Compound  Symmetry  System  Functional  Result
trigonal PtSn₂HfS₈  P3m1  -  r2SCAN+rVV10  unit cell dimension a 3.621 angstrom; unit-cell parameter c 23.25 angstrom
CaAs2  P21/m  -  r²SCAN  unit cell dimension a 4.428 angstrom; cell parameter along the b axis 3.755 angstrom; unit-cell parameter c 8.428 angstrom; mass density 4.552 g/cm3; mean nearest-neighbour distance 2.689 angstrom; average bond length from As to its 2 closest atoms 2.513 angstrom
RhCo3  P4/mmm  (110) surface, 3.6 Å film  MACE-MPA-0 (machine-learned potential)  specific surface energy 2.4 J/m²
CaO4Cl2  Ccce  -  LDA  effective mass of electrons 0.76 m_e